DFT results

| crystal | case | theory | remark | log10 of the relative uptake rate on Cu(111) versus SiO2 at 150 °C | log10 of the relative uptake rate on Cu(111) versus SiO2 at 250 °C |
|---|---|---|---|---|---|
| bare Cu(111) versus amorphous SiO2 with 4.1 OH per nm² | initial uptake of (diisopropylamino)silane after the inhibitor butanethiol (100 Pa; a full layer wherever it stays), precursor at 10 Pa | transition-state theory on r2SCAN+rVV10 (no better than guessing on published processes) | this method missed its lab check on sticking probabilities; first steps on ideal surfaces, not a film's selectivity; one patch of a glass that a learned potential made; the reference surface relaxed to a lower form; the slab has a lower form; this approach missed its lab check on selectivity; uptake on Cu(111) is rough | -44.7 | -36.8 |